First-principles data

compound	symmetry	functional	formation energy [eV per atom]
cubic TlInCs2H6	Fm-3m, no. 225	PBEsol	-0.1